Computed values

formula; space group; system; theory; density of electronic states g(E) within roughly 0.4 eV on either side of the Fermi level [states/eV per atom]
Pt5P2; C2/c; -; HSE; 0.310
ordered Sn0.5Ge0.5; R3m, rhombohedral; -; rev-vdW-DF2; 0.099
VCu4Ru4; I4/mmm, tetragonal; -; r²SCAN; 0.862
InAl5N5As; P3m1, trigonal; neutral N vacancy defect (VN) (site 2 of 5), supercell of 36 atoms; HSE; 0.156